Within r2SCAN+rVV10//rev-vdW-DF2, the reaction MoO2F2(g) + 3 SiH4(g) → Mo(s) + SiF2(g) + 2 SiH3OH(g) + 2 H2(g) (remark: this method missed its lab check, putting depositions too far uphill) is found to have a reaction energy without zero-point or thermal corrections of -1.97 eV, a Gibbs free energy change at 200 °C for gaseous reactants and products each at 1 bar of -2.57 eV, a Gibbs free energy change at 300 °C for gaseous reactants and products each at 1 bar of -2.72 eV and a Gibbs free energy change at 400 °C for gaseous reactants and products each at 1 bar of -2.88 eV.
The reaction O-H* + Ru(acac)2(CO)2 → O-Ru(acac)(CO)2* + Hacac (Ru(acac)2(CO)2 = bis(acetylacetonato)dicarbonylruthenium) at a full inhibitor layer of bis(dimethylamino)dimethylsilane (bound by SiMe2(NMe2)2 + H* → SiC4H12N* + C2H7N; 2.1 per nm²), less one molecule per cell, on amorphous SiO2 film surface with an areal OH density of 4.1/nm² (1.45 nm² surface unit cell, gas-phase pressure of 10 Pa) was studied in transition-state theory on r2SCAN+rVV10 (remark: not checked against measurements; one patch of a glass that a learned potential made; the reference layer relaxed to a lower form; the slab has a lower form; with estimated vibrations), where its log10 of the rate coefficient for desorption of the gaseous product in s⁻¹ at 250 °C equals 11.0 and its log10 of the reactive sticking coefficient at 250 °C equals -14.9.
Ge on N's site in wurtzite AlN (space group P63mc) (charge +1, spin 1, about Cs symmetry, nucleus: Al with 4 N at 1.86 to 1.93 Å, 4.71 Å from the atom with the most spin, mean of 2 alike) was studied in HSE06 (remark: the sign means little, as η is near 1), where its ²⁷Al C_Q equals -5.83 MHz and its quadrupolar asymmetry parameter η_Q equals 0.98.
The band of the N-H stretch of hydrogen-bonded NH2 bonded to Si (one mode per cell) at the reacting site after the step N-H* + Hf(NMe2)4 → N-Hf(NMe2)3* + HNMe2 on β-Si3N4(0001) with 6.0 NH2 and 6.0 NH per nm² (1.5 nm² cell) was studied in r2SCAN+rVV10 (remark: such values missed their lab check in r2SCAN+rVV10; the product may have lower forms), where its ω_harm equals 3386 cm-1 and its vibrational wavenumber in the harmonic approximation with hydrogen exchanged for deuterium equals 2456 cm-1.
La_Hf–V_O complex at the 180° (100) domain wall in orthorhombic Pca2_1 HfO2 (for a complex in the +1 charge state at (0, 0, 0) and (0.25, -0.25, -0.25) of the nonpolar parent cell, one per 51 Å² of wall, 3-fold oxygen site, tetragonal distortion unreversed, polar layers in registry) was studied in r2SCAN+rVV10 (remark: not checked against measurements; the wall slides freely from some places; the fixed cell favours places midway through a step; the wall is held partway through a step, so it depends on the defects' spacing; uncorrected for its images' field, which can attract the wall), where its defect-to-DW binding energy (positive means attraction) equals 0.183 eV.
polar o-ZrO2 with 6.25% of the cations replaced by Ba and 3.12% of the O sites left vacant as compensation (film orientation (001), biaxial strain -2%, alloy model: one Zr30Ba2O62 SQS, domain state: single, tensor axes: 1 = long axis, 3 = P direction from the fluorite reference) was studied in LDA (remark: not checked against measurements), where its piezoelectric coefficient e31 equals -0.64 C m⁻², its piezoelectric coefficient e32 equals -2.26 C m⁻², its piezoelectric coefficient e15 equals -0.02 C m⁻² and its piezoelectric coefficient e24 equals 0.64 C m⁻².
mitrofanovite Pt3Te4 (r2SCAN-optimized geometry) was studied in PBEsol + Boltzmann transport with a constant relaxation time (remark: the same calculation in r2SCAN missed its lab check on Hall coefficients for a constant mean free path; without dispersion, so weakly bound layers or chains may lie too far apart; so anisotropic that a polycrystal's value can lie far from the mean), where its 295 K ordinary Hall coeff. (low field, B along a, − for electrons, + for holes) equals 3.08 ×10⁻¹⁰ m³/C, its ordinary Hall coefficient R_0 in the low-field limit (T = 295 K, H ∥ c, negative for electrons) equals 4.96 ×10⁻¹⁰ m³/C and its ordinary Hall effect (OHE) coefficient averaged over orientations at 295 K (weak field, negative for electrons) equals 3.71 ×10⁻¹⁰ m³/C.
Within HSE06 on r2SCAN geometries, a Ga atom (bonded to 4 O at 1.79 to 1.89 Å) in a-InGaZnO4 (cooling rate 3 K/ps) (non-defective cell, melt-quench realization 4) (remark: such values missed their lab check; a learned potential made the glass) is found to have a nuclear quadrupole coupling constant C_Q of ⁷¹Ga of -15.6 MHz.
Within DD-r2SCAN, the Cd_Si defect in silicon (Si) (charge-state-specific ground-state geometry) is found to have an ε(2-/-) − E_v of 0.81 eV, a pressure coefficient of the energy separation from the VBM up to the (-1/-2) level of -2 meV/GPa and a pressure derivative of the (-1/-2) level depth below the conduction-band minimum of -15 meV/GPa. Experimentally, Si (Fd-3m) has a defect level above the valence band of 0.55 eV (for Cd, double acceptor, (0/-), substitutional).
An O atom (neighbours In at 2.07 Å (which has 5 O), In at 2.12 Å (5 O), In at 2.16 Å (5 O); 2.6 Å from the defect) at an O vacancy (charge +2; the missing O was bonded to 3 In and 1 Zn; nearest metals Zn at 2.3 Å, In at 2.3 Å, In at 2.4 Å, In at 2.7 Å and Zn at 3.1 Å) in amorphous indium gallium zinc oxide with an atomic ratio of In:Ga:Zn = 10:1:1 (broadening of 1 eV, energy axis shifted so the ZnO peak matches experiment) was studied in r2SCAN with half a core hole (remark: not checked against measurements; a learned potential made the glass), where its X-ray absorption cross-section σ at O K-edge peak 1 of 2 equals 1.30 Mb and its O K-edge absorption cross section at the 2nd of 2 peaks equals 0.74 Mb.
An H atom (neighbours Zn at 1.66 Å (which has 3 O), Zn at 1.77 Å (2 O), In at 2.31 Å (4 O); nearest O at 2.69 and 2.71 Å) at an O vacancy holding one H (charge -1; as H on metal; the missing O was bonded to 2 In and 2 Zn; nearest metals Zn at 1.5 Å, Zn at 2.1 Å, In at 2.5 Å, In at 2.5 Å and In at 2.9 Å) in amorphous indium gallium zinc oxide with an atomic ratio of In:Ga:Zn = 2:1:1 was studied in LAK on r2SCAN geometries (remark: such values missed their lab check, which had only other elements; a learned potential made the glass; it may ionize in a larger cell; metals trap two of the electrons, and in HSE06 such forms are almost never as stable as charge +1; includes a lasting rearrangement of the glass), where its C_Q(²H) equals 0.048 MHz and its η_Q equals 0.79.
Within ωB97M-V/SMD//B3LYP-D4, the aqueous oxidation of the Si-Si bond of Si(OH)-Si across the dimer of a nine-atom cage cut from Si(100) and capped with H (a cluster model of silicon) by H2O2 (stepwise oxidation mechanism, 3 additional explicit waters, etchant concentration 1 mol/L) (remark: this method missed its lab check; the change with temperature is unreliable) is found to have an overall free-energy barrier ΔG‡ (80 °C, largest climb from the reactants or any earlier minimum) of 103.9 kJ mol⁻¹ and a log10 of the reaction rate per bond in 1/s from the Eyring equation at 80 °C with 1 M etchant of -2.5.
Within ωB97X-D3(BJ), gaseous GeH2(thf)⁻ (doublet, in loosely held pieces, anion of: dihydrido(tetrahydrofuran)germanium) is found to have a Hirshfeld charge q(Ge) of -0.53 e and a Hirshfeld spin population ρ_spin(Ge) of 0.88.
A free-standing 0.46 nm diameter [2-1-10] nanowire of VSi2 (space group P6222) (6 atoms per repeat, as V2Si4, 300 K, current along the wire) was studied in PBEsol on rescaled r2SCAN geometries (remark: not checked against measurements; its moments gain little, and may vanish with more k-points), where its ballistic-limit conductance (chemical potential shift Δμ = -0.2 eV) equals 0.991 G₀, its ballistic-limit conductance (chemical potential shift Δμ = -0.1 eV) equals 0.704 G₀, its ballistic-limit conductance (chemical potential shift Δμ = +0.1 eV) equals 0.822 G₀ and its ballistic-limit conductance (chemical potential shift Δμ = +0.2 eV) equals 2.24 G₀.
The reaction [C5H9O2]* + Hf(NMe2)4 → NMe2* + [C5H9O2]Hf(NMe2)3* (Hf(NMe2)4 = tetrakis(dimethylamido)hafnium) at a full inhibitor layer of pivalic acid (bound by tBuCOOH → C5H9O2* + ½ H2; 3.4 per nm²) on bare Cu(111) surface (1.48 nm² surface unit cell, gas-phase pressure of 10 Pa) was studied in transition-state theory on rev-vdW-DF2//r2SCAN+rVV10 (remark: not checked against measurements; from a constrained structure, not a true saddle; with estimated vibrations), where its lg(k/s⁻¹) for the reaction starting from the adsorbed state, 250 °C equals -13.7.
Ta-substituted 2H-MoS2 (P63/mmc, 4.17% of Mo replaced, N_Ta = 7.7×10²⁰ cm⁻³) (ordered uncharged dopants in a bulk layered crystal, r2SCAN+rVV10-optimized lattice of the undoped material, spin-orbit effects ignored) was studied in TASK on r2SCAN+rVV10 geometries (remark: not checked against measurements), where its change in VBM energy due to doping, with the host atom cores as reference equals 0.082 eV, its unfolded weight at the valence band edge E_v equals 95 %, its Ta contribution to the valence band maximum equals 2.4 %, its CBM shift upon doping, with host-core alignment equals 0.028 eV, its retained spectral weight at the conduction band minimum (CBM) equals 95 % and its Ta share of the CB edge equals 0.3 %.